Compound	Symmetry	System	Functional	Density of states within about 0.4 eV of the Fermi level [states/eV per atom]
WSiGe	P4/mmm	1 + 1 superlattice	r2SCAN	0.171